Formula	Space group	System	Theory	Remark	Result
beta-zirconium monosilicide	-	axes c < a < b	PBEsol + Boltzmann transport with electron-phonon scattering	the same calculation in r2SCAN missed its lab check on Hall coefficients for a constant mean free path	weak-field ordinary Hall coefficient at 295 K with the magnetic field along the a axis -10.4 ×10⁻¹⁰ m³/C; low-field ordinary Hall constant at 295 K for a field applied along the b direction (positive if hole-like) 1.74 ×10⁻¹⁰ m³/C; RH (ordinary, B → 0, B ∥ c, T = 295 K, negative if electron-like) -17.1 ×10⁻¹⁰ m³/C; orientationally averaged weak-field ordinary Hall coefficient at 295 K -8.56 ×10⁻¹⁰ m³/C; μ_Hall (295 K, e-ph scattering only, from direction-averaged quantities) 73 cm²/Vs
InPdY	P-62m	r2SCAN structure	PBEsol + Boltzmann transport with a constant relaxation time	the same calculation in r2SCAN missed its lab check on Hall coefficients for a constant mean free path; may not be converged; so anisotropic that a polycrystal's value can lie far from the mean	weak-field ordinary Hall coefficient at 295 K with the magnetic field along the a axis 2.17 ×10⁻¹⁰ m³/C; RH (ordinary, B → 0, B ∥ c, T = 295 K, negative if electron-like) 14.9 ×10⁻¹⁰ m³/C; orientationally averaged weak-field ordinary Hall coefficient at 295 K 6.41 ×10⁻¹⁰ m³/C
La2IrIn8	P4/mmm	r2SCAN structure	r²SCAN + spin-orbit coupling + Boltzmann transport with a constant mean free path	the same calculation in r2SCAN missed its lab check; so anisotropic that a polycrystal's value can lie far from the mean	weak-field ordinary Hall coefficient at 295 K with the magnetic field along the a axis -2.83 ×10⁻¹⁰ m³/C; RH (ordinary, B → 0, B ∥ c, T = 295 K, negative if electron-like) -5.32 ×10⁻¹⁰ m³/C; orientationally averaged weak-field ordinary Hall coefficient at 295 K -3.66 ×10⁻¹⁰ m³/C
CaPd2Ge2	I4/mmm	r2SCAN structure	r²SCAN + spin-orbit coupling + Boltzmann transport with a constant mean free path	the same calculation in r2SCAN missed its lab check	weak-field ordinary Hall coefficient at 295 K with the magnetic field along the a axis 0.435 ×10⁻¹⁰ m³/C; RH (ordinary, B → 0, B ∥ c, T = 295 K, negative if electron-like) 0.838 ×10⁻¹⁰ m³/C; orientationally averaged weak-field ordinary Hall coefficient at 295 K 0.570 ×10⁻¹⁰ m³/C
Ca3Rh8B6	Fmmm	r2SCAN structure, axes a < b < c	HSE06 + Boltzmann transport with a constant mean free path	the same calculation in r2SCAN missed its lab check	weak-field ordinary Hall coefficient at 295 K with the magnetic field along the a axis 7.89 ×10⁻¹⁰ m³/C; low-field ordinary Hall constant at 295 K for a field applied along the b direction (positive if hole-like) 1.52 ×10⁻¹⁰ m³/C; RH (ordinary, B → 0, B ∥ c, T = 295 K, negative if electron-like) 1.32 ×10⁻¹⁰ m³/C; orientationally averaged weak-field ordinary Hall coefficient at 295 K 3.58 ×10⁻¹⁰ m³/C
GaPtLi2	F-43m	r2SCAN structure	PBEsol + Boltzmann transport with a constant mean free path	the same calculation in r2SCAN missed its lab check; the mean Hall coefficient's sign depends on the scattering that is assumed	ordinary Hall effect (OHE) coefficient at 295 K (weak field, negative for electrons) -0.282 ×10⁻¹⁰ m³/C
Cd11Ba	I4_1/amd	r2SCAN structure	PBEsol + Boltzmann transport with a constant mean free path	the same calculation in r2SCAN missed its lab check; the mean Hall coefficient's sign depends on the scattering that is assumed	weak-field ordinary Hall coefficient at 295 K with the magnetic field along the a axis 2.40 ×10⁻¹⁰ m³/C; RH (ordinary, B → 0, B ∥ c, T = 295 K, negative if electron-like) -5.49 ×10⁻¹⁰ m³/C; orientationally averaged weak-field ordinary Hall coefficient at 295 K -0.232 ×10⁻¹⁰ m³/C
ZrNiP2	P4/nmm	-	r²SCAN + Boltzmann transport with electron-phonon scattering	this method missed its lab check on Hall coefficients for a constant mean free path; so anisotropic that a polycrystal's value can lie far from the mean	weak-field ordinary Hall coefficient at 295 K with the magnetic field along the a axis 0.218 ×10⁻¹⁰ m³/C; RH (ordinary, B → 0, B ∥ c, T = 295 K, negative if electron-like) -3.08 ×10⁻¹⁰ m³/C; orientationally averaged weak-field ordinary Hall coefficient at 295 K -0.882 ×10⁻¹⁰ m³/C; μ_Hall (295 K, e-ph scattering only, from direction-averaged quantities) 3.4 cm²/Vs